r2SCAN gives O6OsRuSr (P312, trigonal) (remark: doubtful) a ΔE_mix vs. P-31m SrRu2O6 and P-31m SrOs2O6 of -36.14 meV/atom.